First-principles data

- GdF₃ [P6₃/m, No. 176], temperature: 1200: PET-OMat spread in axial thermal expansivity (largest minus smallest) from 300 to 1200 K, by molecular dynamics with a foundation-model potential 11.2 10⁻⁶/K